Simulation summary

monoclinic ZrO2 (P21/c), F on O's site next to Sr on Zr's site, charge 0, spin 1/2, on the O site with 3 Zr at a mean 2.09 Å, about C1 symmetry, nucleus: Zr with 7 O at 2.03 to 2.44 Å, 2.05 Å from the atom with the most spin; DD-PBE0 on HSE06 geometries (remark: this charge is never the stable one; the isotropic part is numerically unsure by about 3 MHz; the isotropic part lacks core polarization); a_iso(⁹¹Zr) 13.9 MHz
HZO (HfZrO4) (Pc), Ag incorporated on the Hf sublattice, polar orthorhombic phase, Hf and Zr in alternate (001) planes, charge -2, spin 1/2, about C1 symmetry, nucleus: Zr with 7 O at 2.05 to 2.24 Å, 3.44 Å from the atom with the most spin; DD-PBE0 on HSE06 geometries (remark: hardly checked against measurements for such a metal; the isotropic part is numerically unsure by about 3 MHz; the isotropic part lacks core polarization); a_iso(⁹¹Zr) 2.64 MHz